DFT results

* Pb4SnSeTeS3 [Imm2]: DFT-PBE mean distance from S to its 6 nearest neighbours 3.049 Å
* CrGe$_{2}$SeS$_{2}$ [#71]: DFT (r2SCAN) mean distance from S to its 6 nearest neighbours 2.669 Å
* Mn$_{3}$Co$_{3}$S$_{2}$O$_{4}$ [#12]: DFT-PBEsol mean distance from S to its 6 nearest neighbours 2.252 Å, mean distance from O to its 6 nearest neighbours 2.162 Å
* Li$_{3}$Ga$_{2}$AlS$_{3}$O$_{3}$ [#1]: DFT-PBEsol mean distance from S to its 6 nearest neighbours 2.583 Å